Calculated properties

DFT-LDA predicts that Mo$_2$S$_3$ (P2$_1$/m) has a m$_{spin}$(Mo) of 0.00 Bohr magnetons.
optB88-vdW predicts that monoclinic MoO2 (P21/c) has a m$_{spin}$(Mo) of 0.00 Bohr magnetons.
BLYP predicts that MoOCl$_2$ (C2/m) (remark: it relaxed far from the starting structure) has a m$_{spin}$(Mo) of 0.00 Bohr magnetons.
optB86b-vdW gives Mo$_2$N (I4$_1$/amd) a m$_{spin}$(Mo) of 0.00 Bohr magnetons.
PBEsol with its own U and V gives potassium red bronze (KMo$_3$O$_9$) (using the r2SCAN+U-optimized structure) a m$_{spin}$(Mo) of 0.18 Bohr magnetons.
r2SCAN+rVV10 predicts that MoF5 (C2/m) has a m$_{spin}$(Mo) of 0.47 Bohr magnetons.
HSE06 hybrid DFT predicts that MoI$_2$ (Cmce) (remark: it relaxed far from the starting structure) has a m$_{spin}$(Mo) of 0.00 Bohr magnetons.
SCAN predicts that Mo$_5$Ge$_3$ (P6$_3$/mcm) has a m$_{spin}$(Mo) of 0.13 Bohr magnetons.
PBE+U predicts that δ-MoN (P63mc) has a m$_{spin}$(Mo) of 1.64 Bohr magnetons.
r2SCAN+D3 gives Ir3Ge7-type Mo$_3$Sb$_7$ a m$_{spin}$(Mo) of 0.00 Bohr magnetons.
r2SCAN meta-GGA predicts that MoBr$_3$ (Pmmn) has a m$_{spin}$(Mo) of 1.92 Bohr magnetons.